Compound; Symmetry; Case; Theory; Result; expt.
GeSi₁₁C₂; Cm; point defect B_C (site 1 of 2), substitution level 1/6; GFN1-xTB (tight binding); D(E) averaged from about 0.4 eV below to about 0.4 eV above E_F 0.193 states/eV per atom; -
Nb2Co3Sn; P63/mmc; (10-10) surface, 4.3 Å film; HSE06; "D(E) averaged from about 0.2 eV below to about 0.2 eV above E_F 0.393 states/eV per atom; maximum site-projected spin moment 2.070 μ_B"; -
Hf₂ZnN; -; slab model of the (112̄0) surface, ~10 Å thick, indexed on the ordered crystal's axes, outermost Zn replaced by Mn; HSE06; "D(E) averaged from about 0.2 eV below to about 0.2 eV above E_F 0.372 states/eV per atom; spin polarization ratio near the Fermi energy -3.30 %; maximum site-projected spin moment 4.221 μ_B"; -
NiAs-type CoS; P63/mmc; (10-10) surface, 8.6 Å film; r²SCAN+rVV10; work function Φ 5.34 eV; CoS (P63/mmc): work function 4.21 eV (powder, UPS)
LiIrSn₄; Fmmm; point defect Au_Li, substitution level 1/4; r2SCAN; substitutional energy 1.36 eV; -
Sc₂InAlC; P4/mmm; point defect Zn_In, 25% Zn-doped; HSEsol; D(E) averaged from about 0.4 eV below to about 0.4 eV above E_F 0.233 states/eV per atom; -
CaY2Au2CuIn3; Amm2; (110) surface, 5.4 Å film; r2SCAN; work function Φ 3.48 eV; -
ZrTiTe3; P21/m; -; r2SCAN; calculated band-gap energy 0.00 eV; -